Q: What does transition-state theory on optB88-vdW//r2SCAN+rVV10 give for the reaction Si(NCO)4 → SiC4N4O4(CH3)* (in which the surface's Si-C bond parts, with what it took from the surface in brackets) on methyl-terminated amorphous SiO2 with residual OH (2.8 Si-CH3 and 1.4 OH per nm²), a model of SiOCH (1.45 nm² cell, gas at 10 Pa) (remark: r2SCAN+rVV10 missed its lab check on sticking probabilities; one patch of a glass that a learned potential made; the slab may have a lower form; with estimated vibrations)?
A: The log10 of the rate constant from the adsorbed state in s⁻¹ at 250 °C is -13.6.

Q: What does rev-vdW-DF2//r2SCAN+rVV10 give for the reaction [C4H9S]* + Ru(EtCp)2 → EtCp* + [C4H9S]Ru(EtCp) (Ru(EtCp)2 = bis(ethylcyclopentadienyl)ruthenium) at a full inhibitor layer of butanethiol (bound by BuSH → C4H9S* + ½ H2; 6.1 per nm²), less one molecule per cell, on clean W(110) (1.48 nm² cell) (remark: not checked against measurements; from a constrained structure, not a true saddle; the reference layer relaxed to a lower form)?
A: The transition-state energy referenced to the reactants at infinite separation is 5.73 eV and the barrier height measured from the adsorbed state is 6.27 eV.

Q: What does optB88-vdW//r2SCAN+rVV10 give for H2 adsorbed on a full inhibitor layer of 1,2,4-triazole (bound by triazole → C2H2N3* + ½ H2; 5.6 per nm²) on clean TiN(100) (1.78 nm² cell) (remark: r2SCAN+rVV10 missed its lab check on layers' densities and losses)?
A: The molecular E_ads, negative for exothermic adsorption is -0.08 eV.

Q: What does rev-vdW-DF2//r2SCAN+rVV10 give for the reaction [C3H2N2]H* + HfCl4 → [C3H2N2]HfCl3* + HCl at a full inhibitor layer of imidazole (bound by imidazole → C3H3N2* + ½ H2; 6.1 per nm²), less one molecule per cell, on clean Cu(111) (1.48 nm² cell) (remark: not checked against measurements)?
A: The transition-state energy referenced to the reactants at infinite separation is 1.06 eV, the barrier height measured from the adsorbed state is 1.77 eV and the ΔE_r for non-interacting reactants going to non-interacting products is 1.20 eV.

Q: What does r2SCAN+rVV10 give for the reaction Cl* + Hf(NEtMe)4 → NEtMe* + HfCl(NEtMe)3 (Hf(NEtMe)4 = tetrakis(ethylmethylamido)hafnium) on chlorinated (-111) surface of monoclinic HfO2 with terminal and bridging Cl coverages of 2.3 and 6.9 nm⁻², respectively (1.31 nm² cell) (remark: not checked against measurements; includes the strain of a crowded layer)?
A: The ΔE_rxn (separated reactants → adsorbed products) is -0.73 eV, the ΔE_r for non-interacting reactants going to non-interacting products is 0.02 eV and the gaseous product desorption energy is 0.74 eV.

Q: What does transition-state theory on optB88-vdW//r2SCAN+rVV10 give for the reaction TiBr4 → TiBr3* + Br* at a full inhibitor layer of aniline (bound by aniline → C6H6N* + ½ H2; 1.9 per nm²) on clean Ru(0001) (1.57 nm² cell, gas at 10 Pa) (remark: not checked against measurements; from a constrained structure, not a true saddle; with estimated vibrations)?
A: The log10 of the site-normalised net rate (s⁻¹) at 250 °C, parallel reactions not considered is 4.1, the log10 of the site-normalised net rate (s⁻¹) at 400 °C, parallel reactions not considered is 4.0 and the log10 of the site-normalised net rate (s⁻¹) at 550 °C, parallel reactions not considered is 4.0.